DFT results

## Au on Si's site near the interface of pseudomorphic Si0.75Ge0.25 on Si(001), 2.0 Å into the Si from interface 1, Si coordination 4
HSE06 results
remark: one site in one model
vertical trap level above E$_{V}$ of Si$_{0.75}$Ge$_{0.25}$, charge state +1 → 0: 0.15 eV
ionic relaxation energy in charge state 0 after a vertical transition from charge state +1: 0.10 eV
vertical trap level above E$_{V}$ of Si$_{0.75}$Ge$_{0.25}$, charge state 0 → +1: -0.04 eV
ionic relaxation energy in charge state +1 after a vertical transition from charge state 0: 0.09 eV
1D configuration coordinate offset ΔQ, charge states +1/0: 2.0 amu^½ Å

## an O vacancy near the interface of SiO2 on Si0.75Ge0.25(110) strained to Si, 2.6 Å into the amorphous SiO2 from interface 2, at a site bonded to 2 Si
HSE06 results
remark: one site in one model; one charge is only metastable; the carrier is trapped on other atoms nearby; its rebonding leaves an atom further out short of a bond; this method missed its lab check; includes rebonding
vertical trap level above E$_{V}$ of Si$_{0.75}$Ge$_{0.25}$, charge state +1 → 0: 0.99 eV
ionic relaxation energy in charge state 0 after a vertical transition from charge state +1: 2.30 eV
1D configuration coordinate offset ΔQ, charge states +1/0: 16.2 amu^½ Å